Calculated properties

| Formula | Space group | Method | Remark | Result |
|---|---|---|---|---|
| CaPd₈Ga₄ | I4/mmm, #139 | r²SCAN | - | density of electronic states at εF 0.31 per eV per atom |
| SrPd₃Tl₂ | P6/mmm, #191 | r²SCAN | - | imaginary part of the interband dielectric function at 0.5 eV 34; imaginary part of the interband dielectric function at 0.75 eV 24; imaginary part of the interband dielectric function at 1 eV 23; imaginary part of the interband dielectric function at 1.25 eV 28; imaginary part of the interband dielectric function at 1.5 eV 27; imaginary part of the interband dielectric function at 2 eV 15 |
| Sr2HCl2F | P-4m2 | r²SCAN | - | formation energy relative to the convex hull 3 meV atom⁻¹; crystal binding energy relative to isolated atoms 4.28 eV per atom; ρ_calc 3.74 g/cc |
| Y2Ga3Ge2 | C2/m | r²SCAN | metallic, and in good metals electrons carry most of the heat | Pugh's ratio B/G 1.53; speed of sound (longitudinal) 4.78 km/s; vt 2.82 km/s; average sound speed v_avg 3.13 km/s; Debye temperature 343 K; minimum lattice thermal conductivity 0.79 W/(m·K) |
| BaAu3In | Cmcm | r²SCAN | - | Ba 5p orbital occupancy per atom 6.0; normalized first moment of the occupied Ba 5p projected density of states about EF -13.79 eV; Au 5d orbital occupancy per atom 9.8; normalized first moment of the occupied Au 5d projected density of states about EF -4.50 eV; In 5s orbital occupancy per atom 1.6; normalized first moment of the occupied In 5s projected density of states about EF -4.96 eV |
| Na₅HgF₈ | I4̄, #82 | r²SCAN | - | average Bader volume per Na atom 7.8 Å³; average Bader volume per Hg atom 14.9 Å³; average Bader volume per F atom 14.2 Å³ |
| BaRhSb | P2₁3, #198 | r²SCAN+rVV10 | - | σ_abs/V for a small spherical nanoparticle in water at λ = 400–700 nm 24 μm²/μm³; σ_abs/V for a small spherical nanoparticle in water at λ = 700–1350 nm 6.4 μm²/μm³ |
| Y₂TaNbGe₂ | P4̄m2, #115 | r²SCAN | - | density of electronic states at εF 0.30 per eV per atom |
| Y₇Rh₂Te₂ | Imm2, #44 | r²SCAN | - | real part of the dielectric constant at a wavelength of 633 nm -0.18; ε2 at 633 nm 11 |
| Sc₂MnCo₅B₂ | P4/mbm, #127 | r²SCAN | - | intraband plasma frequency 2.62 eV; root-mean-square Fermi velocity 3.11 ×10⁵ m/s; λ × ρ0 24.9 ×10⁻¹⁶ Ω m²; ωp,min 1.54 eV; Drude plasma energy (maximum over directions) 3.98 eV; ρ × λ (best axis) 11.6 ×10⁻¹⁶ Ω m² |
| silver permanganate | P2₁/c, #14 | r²SCAN | - | bulk modulus B 35 GPa |
| Ti₃Zn₂N | P4₁32, #213 | r²SCAN | - | saturation magnetic polarisation Js 0.33 T; spin polarization P at the Fermi energy -45 % |
| Cu₅Au | Amm2, #38 | r²SCAN | - | Cu–Cu nearest-neighbor distance 2.46 Å; shortest Cu–Au distance 2.64 Å |
| Mg3Pd4Ga7 | C2/m | r²SCAN | - | intraband plasma frequency 4.94 eV; root-mean-square Fermi velocity 7.54 ×10⁵ m/s; λ × ρ0 16.1 ×10⁻¹⁶ Ω m²; ωp,min 4.14 eV; Drude plasma energy (maximum over directions) 5.53 eV; ρ × λ (best axis) 12.8 ×10⁻¹⁶ Ω m² |
| Sc2CuZn16 | R3m | r²SCAN | - | bulk modulus B 101 GPa |
| Ba₂Pd₃Ag | R3̄m, #166 | r²SCAN | - | barium 5d density of states at the Fermi energy per eV per barium atom 0.64; palladium 4d density of states at the Fermi energy per eV per palladium atom 0.20; silver 4d density of states at the Fermi energy per eV per silver atom 0.059 |
| CaAg₈Bi₃ | P3m1, #156 | r²SCAN | - | bulk modulus B 72 GPa |
| TiRh2Zn | P4/mmm | r²SCAN | - | average Bader volume per Ti atom 8.9 Å³; average Bader volume per Rh atom 17.8 Å³; average Bader volume per Zn atom 11.3 Å³ |
| Ti3NiGa2C | Fd-3m | r²SCAN | - | imaginary part of the interband dielectric function at 3 eV 12; imaginary part of the interband dielectric function at 5 eV 13 |
| Mg₃Ni₂PtIn₃ | P6̄2m, #189 | r²SCAN | - | hyperbolic spectral bandwidth Δ(ħω) 0.00 eV; absorptive part ε2 of the interband dielectric function averaged from 800 to 2500 nm 45 |
| ZnPuO₄ | Pnc2, #30 | r²SCAN | - | site-resolved magnetic moment (Pu) 1.88 μB |
| Ba₅LaO₆ | C2/m, #12 | r²SCAN | - | elastic tensor component C44 40.1 GPa; elastic tensor component C55 42.3 GPa; elastic tensor component C66 38.6 GPa; elastic tensor component C15 -2.0 GPa; elastic tensor component C25 1.8 GPa; elastic tensor component C35 -0.2 GPa |
| Sc4CoCu2Zn | R-3m | r²SCAN | - | average Bader volume per Sc atom 11.6 Å³; average Bader volume per Co atom 22.6 Å³; average Bader volume per Cu atom 22.1 Å³; average Bader volume per Zn atom 23.0 Å³ |
| Sb5(PO4)6 | P1 | r²SCAN | - | O 2p orbital occupancy per atom 5.0; oxygen 2p band centre (filled states only, valence band top at zero) -4.61 eV |
| lanthanum orthoantimonate | P2₁/c, #14 | r²SCAN | - | La 5d orbital occupancy per atom 1.0; lanthanum 5d band centre (filled states only, valence band top at zero) -2.13 eV; La 4f orbital occupancy per atom 0.2; lanthanum 4f band centre (filled states only, valence band top at zero) -1.17 eV; Sb 5s orbital occupancy per atom 0.7; antimony 5s band centre (filled states only, valence band top at zero) -7.44 eV |
| MnCr2VO6 | P1 | r²SCAN+U | - | elastic tensor component C45 2.9 GPa; elastic tensor component C46 1.7 GPa; elastic tensor component C56 -7.0 GPa |
| Sr₂GaSnN | P2₁/m, #11 | r²SCAN+rVV10 | - | bulk modulus B 49 GPa |
| C₂H₁₀ClN₂O₂P | P2₁, #4 | r²SCAN+rVV10 | - | shortest H–N distance 1.04 Å; shortest C–H distance 1.09 Å; shortest P–O distance 1.50 Å; shortest H–Cl distance 2.17 Å |
| Ta₃Mo₂Au | P4/mmm, #123 | r²SCAN | - | Ta 5d orbital occupancy per atom 3.9; normalized first moment of the occupied Ta 5d projected density of states about EF -2.39 eV; Mo 4d orbital occupancy per atom 5.4; normalized first moment of the occupied Mo 4d projected density of states about EF -2.24 eV; Au 5d orbital occupancy per atom 9.5; normalized first moment of the occupied Au 5d projected density of states about EF -5.66 eV |
| Sc₂CuSi₃ | Fmmm, #69 | r²SCAN | - | σ_abs/V for a small spherical nanoparticle in water at λ = 400–700 nm 14 μm²/μm³; σ_abs/V for a small spherical nanoparticle in water at λ = 700–1350 nm 4.7 μm²/μm³ |
| Ca₂CrH₆ | Fm3̄m, #225 | r²SCAN | - | volume 10 A^3/atom |
| La9Ru4In5 | I4/mmm | r²SCAN | - | imaginary part of the interband dielectric function at 0.5 eV 40; imaginary part of the interband dielectric function at 0.75 eV 38; imaginary part of the interband dielectric function at 1 eV 29; imaginary part of the interband dielectric function at 1.25 eV 24; imaginary part of the interband dielectric function at 1.5 eV 20; imaginary part of the interband dielectric function at 2 eV 20 |